Calculated properties

Within optB88-vdW//rev-vdW-DF2, surface-bound OH on the (100) facet of iridium (cell cross-section 1.19 nm^2) (remark: lies above a mixture of thinner and denser layers in rev-vdW-DF2) is found to have an E_form per adsorbate (mean, 3.4 nm⁻², reference states H2O(g), H2(g)) of -0.51 eV, an E_form per adsorbate (mean, 8.4 nm⁻², reference states H2O(g), H2(g)) of -0.41 eV and an E_form per adsorbate (mean, 10.1 nm⁻², reference states H2O(g), H2(g)) of -0.33 eV.

Within r2SCAN-D4//ωB97X-D3(BJ), the gas-phase dissociative ionization e⁻ + YCl2(OtBu) → YCl2 + OtBu⁺ (rearranged) + 2 e⁻ (remark: not checked against measurements) is found to have a 0 K thermochemical threshold energy of 10.92 eV.

A C atom (bonded to 3 H, and to Si of the surface) of intact adsorbed GaMe3 on pristine β-Si3N4(10-10) (θ = 0.76 nm⁻²) was studied in HSE06 ΔSCF on r2SCAN+rVV10 geometries (remark: not checked against measurements; partly dissociated, with a bond stretched by over 18%; at best metastable, as a reacted form is lower; less sure, as electrons probably drifted into a level that the hole pulls down), where its C 1s core-level shift relative to C bonded to 3 H and Ga in gas-phase GaMe3 equals 2.11 eV.

oxygen interstitial (O_i) in low-density amorphous InGaZnO4, density 5.24 g/cc (at a site where it rests at charge 0 as a peroxide ion, with O bonded to Zn at 1.96 Å, Zn at 2.10 Å, In at 2.23 Å, and O bonded to Zn at 2.01 Å, In at 2.32 Å) was studied in DFT-r2SCAN (remark: a learned potential made the glass; not checked against measurements, and a related check on crystals missed; a single hole may be bound too weakly; one site in one model; a lower form exists), where its effective correlation energy U equals -0.52 eV.

An O atom (bonded to 2 In and 1 Ga at 1.83 to 2.20 Å) in amorphous In-Ga-Zn oxide (In:Ga:Zn = 3:2:1) (defect-free, quenched sample 3) was studied in LAK on r2SCAN geometries (remark: such values missed their lab check; a learned potential made the glass), where its ¹⁷O C_Q equals 3.50 MHz.

Y on Hf's site next to Zr on Hf's site in monoclinic HfO2 (space group P21/c) (charge 0, spin 1/2, about C1 symmetry, nucleus: Hf with 7 O at 2.04 to 2.21 Å, 2.14 Å from the atom with the most spin) was studied in r2SCAN on HSE06 geometries (remark: the isotropic part lacks core polarization), where its A_iso(¹⁷⁷Hf) equals -16.7 MHz and its ¹⁷⁷Hf anisotropic hyperfine parameter b (A∥ = a + 2b) equals -0.65 MHz.

Al on Ga's site next to Be on Ga's site in wurtzite GaN (space group P63mc) (charge -1, atom: Be with 4 N at 1.82 to 1.85 Å, part of the defect) was studied in HSE06 ΔSCF on r2SCAN geometries (remark: such values missed their lab check, which had only other elements), where its Be 1s BE shift referenced to the beryllium-on-gallium defect with charge -1 equals 0.07 eV.

Within LAK on r2SCAN geometries, an O atom (bonded to 4 Zn; 3.88 Å from the defect) at interstitial H (charge +1; as a hydroxyl; nearest metals Zn at 2.5 Å, Ga at 2.5 Å, Zn at 2.5 Å, Zn at 2.6 Å and Zn at 2.7 Å) in gallium zinc oxide (amorphous, 1 Ga per 5 Zn) (remark: such values missed their lab check; a learned potential made the glass) is found to have a ¹⁷O C_Q of -1.51 MHz.